formula, case, theory, remark, segregation energy relative to a substitutional site in bulk NiSi (negative = favorable segregation) [eV]
substitutional Si on Ni sites at the (111) twin boundary of MnP-type NiSi, "in place of an nickel atom 2.5 Å from the boundary plane, one antisite atom per 1.14 nm²", DFT (r2SCAN), not checked against measurements, -0.42